{"compound": "silicon", "system": "zinc–cobalt defect pair (Zn_Si–Co_i), charge -1, spin 1, about C3v symmetry, nucleus: Si with 4 Si at 2.35 to 2.36 Å, 4.53 Å from the atom with the most spin, mean of 3 alike", "method": "r²SCAN on HSE06 geometries", "remark": "the isotropic part lacks core polarization", "isotropic ²⁹Si hyperfine coupling a [MHz]": -4.51, "axial ²⁹Si hyperfine coupling b (A∥ = a + 2b) [MHz]": -0.49}
{"compound": "4H-silicon carbide", "system": "gold-on-silicon substitution (Au_Si), 4H polytype, charge -2, spin 1/2, on the hexagonal site of Si, about Cs symmetry, nucleus: Si with 4 C at 1.82 to 1.90 Å, 3.1 Å from the atom with the most spin, mean of 4 alike", "method": "HSE06", "remark": "the isotropic part lacks core polarization", "isotropic ²⁹Si hyperfine coupling a [MHz]": 12.1, "axial ²⁹Si hyperfine coupling b (A∥ = a + 2b) [MHz]": -0.28}
{"compound": "beta-silicon nitride", "system": "silicon–titanium defect pair (Si_N–Ti_Si), charge +2, spin 3/2, on the N site with 3 Si at a mean 1.74 Å, about Cs symmetry, nucleus: Si with 4 N at 1.73 to 1.75 Å, 4.14 Å from the atom with the most spin, mean of 2 alike", "method": "r²SCAN on HSE06 geometries", "remark": "the ground state is unsure; the isotropic part lacks core polarization", "isotropic ²⁹Si hyperfine coupling a [MHz]": -7.10, "axial ²⁹Si hyperfine coupling b (A∥ = a + 2b) [MHz]": -0.54}